According to r2SCAN, Mg4As7P (P1) has a mean separation ⟨d⟩ between arsenic and its 2 closest neighbors of 2.409 Å.